Sc<sub>3</sub>TaAl<sub>8</sub> (R3m, rhombohedral) by DFT (r2SCAN) → interband ε2 (0.5 eV) 52, interband ε2 (0.75 eV) 45, interband ε2 (1 eV) 33, interband ε2 (1.25 eV) 36, interband ε2 (1.5 eV) 37, interband ε2 (2 eV) 32
Sc<sub>4</sub>Rh<sub>3</sub>Al (P4/mmm, tetragonal) by DFT (r2SCAN) → interband ε2 (0.5 eV) 86, interband ε2 (0.75 eV) 52, interband ε2 (1 eV) 32, interband ε2 (1.25 eV) 23, interband ε2 (1.5 eV) 16, interband ε2 (2 eV) 8.5
Ca10Pt7Si3 (P63/mcm) by DFT (r2SCAN) → interband ε2 (0.5 eV) 57, interband ε2 (0.75 eV) 35, interband ε2 (1 eV) 35, interband ε2 (1.25 eV) 35, interband ε2 (1.5 eV) 26, interband ε2 (2 eV) 15
Ta<sub>4</sub>MoAs<sub>4</sub> (I4/m, tetragonal) by DFT (r2SCAN) → interband ε2 (3 eV) 15, interband ε2 (5 eV) 11
Pt<sub>2</sub>AgB<sub>2</sub> (I4/mmm, tetragonal) by DFT (r2SCAN) → interband ε2 (0.5 eV) 11, interband ε2 (0.75 eV) 3.3, interband ε2 (1 eV) 4.6, interband ε2 (1.25 eV) 9.9, interband ε2 (1.5 eV) 9.9, interband ε2 (2 eV) 16
Hf4Ni2SbAs (Pm) by DFT (r2SCAN) → interband ε2 (3 eV) 13, interband ε2 (5 eV) 12
ScTaAl4 (F-43m) by DFT (r2SCAN) → interband ε2 (0.5 eV) 37, interband ε2 (0.75 eV) 39, interband ε2 (1 eV) 36, interband ε2 (1.25 eV) 31, interband ε2 (1.5 eV) 32, interband ε2 (2 eV) 33
HoRuGa3 (Pm-3m) by DFT (r2SCAN) → interband ε2 (0.5 eV) 43, interband ε2 (0.75 eV) 24, interband ε2 (1 eV) 17, interband ε2 (1.25 eV) 18, interband ε2 (1.5 eV) 23, interband ε2 (2 eV) 23
CrB-type calcium monosilicide (Cmcm, orthorhombic) by DFT (r2SCAN) → interband ε2 (3 eV) 11, interband ε2 (5 eV) 7.1
CaLaPt2P2 (P-3m1) by DFT (r2SCAN) → interband ε2 (3 eV) 8.5, interband ε2 (5 eV) 7.7
Mg<sub>3</sub>Au<sub>4</sub>Ga<sub>2</sub> (C2/m, monoclinic) by DFT (r2SCAN) → interband ε2 (0.5 eV) 104, interband ε2 (0.75 eV) 55, interband ε2 (1 eV) 38, interband ε2 (1.25 eV) 28, interband ε2 (1.5 eV) 19, interband ε2 (2 eV) 12
YRh<sub>4</sub>Ge<sub>6</sub> (I-42m, tetragonal) by DFT (r2SCAN) → interband ε2 (3 eV) 19, interband ε2 (5 eV) 11
Th<sub>2</sub>Ni<sub>4</sub>ZnSi<sub>3</sub> (P-4m2, tetragonal) by DFT (r2SCAN) → interband ε2 (0.5 eV) 69, interband ε2 (0.75 eV) 54, interband ε2 (1 eV) 33, interband ε2 (1.25 eV) 24, interband ε2 (1.5 eV) 17, interband ε2 (2 eV) 18
Rh<sub>2</sub>B (Fdd2, orthorhombic) by DFT (r2SCAN) → interband ε2 (3 eV) 13, interband ε2 (5 eV) 9.6
Y6PtTe3S2 (C2/m) by r²SCAN+rVV10 → interband ε2 (3 eV) 6.0, interband ε2 (5 eV) 9.2
AgCu<sub>3</sub>Se<sub>2</sub> (C2/m, monoclinic) by DFT (r2SCAN) → interband ε2 (3 eV) 8.9, interband ε2 (5 eV) 8.9
Sr<sub>3</sub>Ir (Cmcm, orthorhombic) by r²SCAN+rVV10 → interband ε2 (0.5 eV) 32, interband ε2 (0.75 eV) 23, interband ε2 (1 eV) 21, interband ε2 (1.25 eV) 17, interband ε2 (1.5 eV) 15, interband ε2 (2 eV) 12
ordered Hf<sub>1.5</sub>Zr<sub>0.5</sub>Au (P4mm, tetragonal) by DFT (r2SCAN) → interband ε2 (0.5 eV) 38, interband ε2 (0.75 eV) 45, interband ε2 (1 eV) 35, interband ε2 (1.25 eV) 25, interband ε2 (1.5 eV) 27, interband ε2 (2 eV) 20
Pd<sub>4</sub>InSe<sub>8</sub> (F-43m, cubic) by DFT (r2SCAN) → interband ε2 (0.5 eV) 23, interband ε2 (0.75 eV) 29, interband ε2 (1 eV) 15, interband ε2 (1.25 eV) 13, interband ε2 (1.5 eV) 6.5, interband ε2 (2 eV) 15
TbAsS (Pnma) by DFT (r2SCAN) → interband ε2 (0.5 eV) 20, interband ε2 (0.75 eV) 22, interband ε2 (1 eV) 20, interband ε2 (1.25 eV) 17, interband ε2 (1.5 eV) 16, interband ε2 (2 eV) 17
YSc<sub>3</sub>As<sub>4</sub> (Cmmm, orthorhombic) by DFT (r2SCAN) → interband ε2 (3 eV) 12, interband ε2 (5 eV) 8.1
Hf<sub>2</sub>Ni<sub>7</sub> (C2/m, monoclinic) by DFT (r2SCAN) → interband ε2 (0.5 eV) 92, interband ε2 (0.75 eV) 60, interband ε2 (1 eV) 47, interband ε2 (1.25 eV) 40, interband ε2 (1.5 eV) 33, interband ε2 (2 eV) 24
Zr5ZnGe3 (P63/mcm) by DFT (r2SCAN) → interband ε2 (3 eV) 14, interband ε2 (5 eV) 12
SrLaGe<sub>3</sub> (Cmcm, orthorhombic) by DFT (r2SCAN) → interband ε2 (3 eV) 15, interband ε2 (5 eV) 7.1